## hexagonal Ba2BeSi3 (space group No. 187)
r2SCAN results
calculated density: 4.12 g/cm3
energy above the convex hull of competing phases: 92 meV atom⁻¹
cohesive energy Ec: 3.97 eV atom⁻¹
Fermi-level density of states: 0.40 per eV per atom

## AlO(OH) (space group Pmn21)
r2SCAN results
calculated density: 3.56 g/cm3
energy above the convex hull of competing phases: 30 meV atom⁻¹
cohesive energy Ec: 5.36 eV atom⁻¹
measured: density 3.533 g/cm³ (δ)

## hexagonal B2InTi2 (space group No. 194)
r²SCAN+rVV10 results
calculated density: 6.02 g/cm3
cohesive energy Ec: 5.83 eV atom⁻¹
Fermi-level density of states: 0.294 per eV per atom

## tetragonal Al6TiW (space group No. 123)
r2SCAN results
calculated density: 5.40 g/cm3
energy above the convex hull of competing phases: 5 meV atom⁻¹
cohesive energy Ec: 4.59 eV atom⁻¹
Fermi-level density of states: 0.25 per eV per atom

## orthorhombic CeO4Si (space group No. 63)
r²SCAN+rVV10 results
calculated density: 5.15 g/cm3
energy above the convex hull of competing phases: 91 meV atom⁻¹
cohesive energy Ec: 6.75 eV atom⁻¹

## BaHI (space group P4/nmm)
r²SCAN+rVV10 results
calculated density: 5.16 g/cm3
energy above the convex hull of competing phases: -51 meV atom⁻¹
cohesive energy Ec: 3.47 eV atom⁻¹
measured: density 4.8 g/cm³ (PbClF type, 298 K)

## NaLa2Zn5I2 (space group R-3m)
r2SCAN results
calculated density: 5.89 g/cm3
cohesive energy Ec: 2.64 eV atom⁻¹
Fermi-level density of states: 0.209 per eV per atom

## rhombohedral TeZn (space group No. 160)
r2SCAN results
calculated density: 5.61 g/cm3
energy above the convex hull of competing phases: -398 meV atom⁻¹
cohesive energy Ec: 2.44 eV atom⁻¹
measured: TeZn (ZnS type, F-43m): cohesive energy 109 kcal/mol (atomization enthalpy at 298 K, thermochemical cycle); TeZn (zincblende, F-43m): density 5.72 g/cm³ (300 K)

## rhombohedral LaScY (space group No. 160)
r2SCAN results
calculated density: 4.82 g/cm3
energy above the convex hull of competing phases: 70 meV atom⁻¹
Fermi-level density of states: 1.27 per eV per atom

## monoclinic O2Pt (space group No. 12)
r2SCAN results
calculated density: 11.32 g/cm3
energy above the convex hull of competing phases: 18 meV atom⁻¹
cohesive energy Ec: 4.39 eV atom⁻¹
measured: O2Pt (P-3m1): density 10.2 g/cm³

## monoclinic ILuO (space group No. 12)
r²SCAN+D4 results
calculated density: 7.07 g/cm3

## hexagonal B2LuRu3 (space group No. 191)
PBEsol results
calculated density: 10.93 g/cm3
Fermi-level density of states: 0.57 per eV per atom

## CsLuF4 (space group P21/c)
r2SCAN results
calculated density: 5.42 g/cm3
energy above the convex hull of competing phases: 46 meV atom⁻¹
cohesive energy Ec: 5.32 eV atom⁻¹

## orthorhombic F2O2Xe (space group No. 63)
r²SCAN+rVV10 results
calculated density: 4.28 g/cm3
energy above the convex hull of competing phases: 522 meV atom⁻¹
cohesive energy Ec: 1.42 eV atom⁻¹
measured: F2O2Xe (orthorhombic, Pbcm): density 4.1 g/cm³ (298 K)

## hexagonal AuLaSb (space group No. 194)
r2SCAN results
calculated density: 9.34 g/cm3
energy above the convex hull of competing phases: 2 meV atom⁻¹
cohesive energy Ec: 4.42 eV atom⁻¹
Fermi-level density of states: 0.04 per eV per atom

## orthorhombic As7Ga5I2Sn2 (space group No. 44)
r²SCAN+rVV10 results
calculated density: 5.30 g/cm3
energy above the convex hull of competing phases: 45 meV atom⁻¹
cohesive energy Ec: 3.24 eV atom⁻¹

## monoclinic HNTi2 (space group No. 11)
PBEsol results
calculated density: 4.87 g/cm3
Fermi-level density of states: 0.26 per eV per atom

## orthorhombic NPS (space group No. 24)
r²SCAN+rVV10 results
calculated density: 2.54 g/cm3
energy above the convex hull of competing phases: 114 meV atom⁻¹
cohesive energy Ec: 4.04 eV atom⁻¹

## hexagonal CuNaP (space group No. 194)
r²SCAN+rVV10 results
calculated density: 3.56 g/cm3
energy above the convex hull of competing phases: 106 meV atom⁻¹
cohesive energy Ec: 3.23 eV atom⁻¹
Fermi-level density of states: 0.52 per eV per atom

## cubic AgCu4Zr (space group No. 216)
r2SCAN results
calculated density: 9.03 g/cm3
energy above the convex hull of competing phases: -29 meV atom⁻¹
cohesive energy Ec: 4.18 eV atom⁻¹
Fermi-level density of states: 0.61 per eV per atom

## C15 HfZn2
r2SCAN results
calculated density: 10.64 g/cm3
energy above the convex hull of competing phases: -42 meV atom⁻¹
cohesive energy Ec: 3.41 eV atom⁻¹
Fermi-level density of states: 0.43 per eV per atom

## hexagonal AgBa3Cu (space group No. 187)
r2SCAN results
calculated density: 4.31 g/cm3
cohesive energy Ec: 2.67 eV atom⁻¹
Fermi-level density of states: 0.77 per eV per atom

## orthorhombic LaPt (space group No. 63)
r2SCAN results
calculated density: 10.96 g/cm3
cohesive energy Ec: 6.08 eV atom⁻¹
Fermi-level density of states: 0.74 per eV per atom

## rock-salt FNa (space group No. 225)
r2SCAN results
calculated density: 2.88 g/cm3
energy above the convex hull of competing phases: -637 meV atom⁻¹
cohesive energy Ec: 3.93 eV atom⁻¹
measured: density 2.79 g/cm³ (293 K), cohesive energy 182 kcal/mol (six-coordinate structure)